| Formula | Space group | System | measured | Theory | Remark | Result |
|---|---|---|---|---|---|---|
| zinc selenide (ZnSe) | - | (10-10)-cut slab, t ≈ 10 Å, outermost Se atoms replaced with O | - | PBE0@PBE | - | ionization potential (IP) 6.6 eV |
| YAl4N5 | C2/m | (100) surface, 13.0 Å film | - | HSE06 hybrid DFT | - | calculated direct band gap 1.686 eV |
| (111)-oriented L12 Tl3La surface | - | 8.3 Å thin film | - | PW91 | - | WF 3.5 eV |
| niobium pentoxide (Nb2O5) | P21/m | isolated sheet, 1-layer | - | PET-OMat-S+D3(BJ) (machine-learned potential) | - | cleaving energy 0.5 J/m^2 |
| ordered AlSb0.5P0.1As0.4 | P1 | - | - | r2SCAN+rVV10 | - | calculated maximum bandgap in the neighbourhood of the Fermi energy 1.288 eV; calculated highest occupied to lowest unoccupied eigenvalue gap 1.288 eV |
| (11-20)-oriented ordered Si0.5Ge0.25Sn0.25 surface | R3m | hydrogen-terminated film, 4.1 Å thick | - | GGA-PBEsol | doubtful: it includes the strain energy of another functional's geometry | surface energy referenced to the bulk and molecular H2 0.181 J/m^2 |
| InGa2Se3 | P3m1 | neutral Ga vacancy (site 1 of 4), 36-atom cell, from the pure elements | - | PET-OMat-S (machine-learned potential) | doubtful: it includes the strain energy of another functional's geometry | defect formation enthalpy ΔH_f 2.4 eV |
| HfZrS4 | - | sheet | - | SCAN | - | ionization potential (IP) 6.8 eV |
| ordered Ba0.5Sr0.5Hf0.25Zr0.75O3 | P-1 | - | - | MACE-MPA-0+D3(BJ) (machine-learned potential) | - | Voigt–Reuss–Hill shear modulus 82.23 GPa; isotropic Young's modulus in the Voigt–Reuss–Hill (VRH) scheme 209.1 GPa; maximum phonon frequency at Γ (simulation cell) 768.5 cm⁻¹; formation energy referenced to the Cmcm phases of BaSrHf2O6 and BaSrZr2O6 0.736 meV/atom; Poisson's ratio (Hill) 0.272; longitudinal sound velocity v_l (polycrystalline) 6.479 km s⁻¹ |
| aluminum (Al) | Fm-3m | (001)-oriented surface, 22.1 Å thin film | Al (Fm-3m): mean surface energy 0.98 J/m² (crystal-vapor) | MACE-MPA-0 (machine-learned potential) | - | E_surf 1.0 J/m^2 |
| ordered Al0.5In0.5Sb | P-4m2 | - | - | B3LYP | - | calculated energy gap 1.9 eV |
| (100)-oriented rutile vanadium dioxide surface | - | 4.5 Å thin film | - | DFT-LDA | - | separation of the film's two opposite outermost atomic planes 4.161 Å |
| (110)-oriented cubic mercury telluride surface | F-43m | 11.5 Å thin film | - | PET-OMat-S (machine-learned potential) | - | E_surf 0.1 J/m^2 |
| ZnCuS4 | P21/c | - | - | GGA-PBE | - | electronic density of states near the Fermi level (within about 0.4 eV) 0.347 states/eV per atom |
| zirconium carbosulfide MAX phase | P63/mmc | nitrogen-for-sulfur substitution (NS), 1-in-8 replacement | - | DFT-LDA | doubtful: it includes the strain energy of another functional's geometry | ΔE_sub 1.4 eV |
| Td-tungsten ditelluride | - | isolated sheet, 1-layer | - | DFT-LDA | - | electronic density of states near the Fermi level (within about 0.2 eV) 0.179 states/eV per atom |
| (110)-oriented InAgPdLi surface | F-43m | 4.5 Å thin film | - | GGA-PBEsol | - | WF 4.1 eV |
| Cu2Sc | I4/mmm | platinum-for-copper substitution (PtCu), 1-in-18 replacement | - | GGA-PBE | - | electronic density of states near the Fermi level (within about 0.4 eV) 0.417 states/eV per atom |
| chromium nitride (CrN) | P-6m2 | (11-20)-oriented surface, 8.0 Å thin film | - | r2SCAN+rVV10 | - | magnetization M 0.5 μ_B/atom |
| NbW3S5Se3 | Cm | neutral S-on-Se antisite (next to 3 W), 24-atom cell, from the pure elements | - | PBE+D3(BJ) | - | defect formation enthalpy ΔH_f -0.5 eV |
| (11-20)-oriented Ge3SSeTe surface | P3m1 | 4.0 Å thin film | - | GGA-PBEsol | - | E_vac − E_CBM 4.0 eV |
| PbSnS2 | - | sheet | - | GGA-PBEsol | - | average two-dimensional elastic modulus E_2D 52.56 N/m |
| Al3PAs2 | I-4m2 | - | - | GGA-PBEsol | - | a 3.968 Å; unit-cell parameter c 16.82 Å |
| niobium phosphide (NbP) | I41md | - | a = 3.334, c = 11.378 Å (β, NbAs type), density 6.54 g/cm³ (tetragonal, theoretical density) | r2SCAN meta-GGA | - | a 3.336 Å; unit-cell parameter c 11.45 Å; ρ 6.457 g/cc; average nearest-neighbor distance 2.539 Å; average distance d_avg from Nb to the 6 nearest atoms 2.541 Å |